formula; system; theory; remark; result
gaseous InCl2(acac); acac: acetylacetonato; PBE0-D3(BJ); -; "In-Cl bond length (central atom to ligand) 2.311 Å; In-O bond length (central atom to ligand) 2.092 Å; q(In) of the central atom, IAO 1.16 e; Bader partial charge on the In centre 1.81 e"
gaseous InCl2(NEtMe)⁺; doublet, cation of: dichloro(ethylmethylamido)indium; ωB97X-D3(BJ); the ion is at best metastable; "centre-to-ligand In–Cl distance 2.249 Å; In–N separation 2.175 Å; angle subtended at In by two Cl atoms 141 °; θ_min(Cl–In–N) 109 °; widest Cl–In–N angle 110 °"
gaseous InCl(OiPr)⁺; singlet, cation of: chloro(isopropoxo)indium; ωB97X-D3(BJ); the ion is at best metastable; "In–Cl separation 2.202 Å; In–O separation 1.898 Å; Cl–In–O angle 173 °"
gaseous InCl3(AsH3); -; PBE0-D3(BJ); -; "In-Cl bond length (central atom to ligand) 2.325 Å; In-As bond length (central atom to ligand) 2.798 Å; q(In) of the central atom, IAO 0.87 e; Bader partial charge on the In centre 1.58 e"
gaseous InCl2(OEt)⁻; doublet, anion of: dichloro(ethoxo)indium; ωB97X-D3(BJ); -; "centre-to-ligand In–Cl distance 2.444 Å; In–O separation 2.051 Å; angle subtended at In by two Cl atoms 106 °; θ_min(Cl–In–O) 105 °; widest Cl–In–O angle 108 °"
gaseous InCl(PH3)⁻; doublet, anion of: chloro(phosphine)indium; ωB97X-D3(BJ); -; "In–Cl separation 2.627 Å; In–P separation 3.210 Å; Cl–In–P angle 66 °"
gaseous InClBr⁻; singlet, anion of: bromochloroindium; ωB97X-D3(BJ); -; "In–Cl separation 2.529 Å; In–Br separation 2.687 Å; Br–In–Cl angle 98 °"